Simulation summary

HSE06 gives U₄Ir₄TlIn (P4/m) (remark: doubtful: it includes the strain energy of another functional's geometry) an E_mix (ref. U₂Ir₂In and U₂Ir₂Tl, both P4/mbm) of -2.853 meV/atom.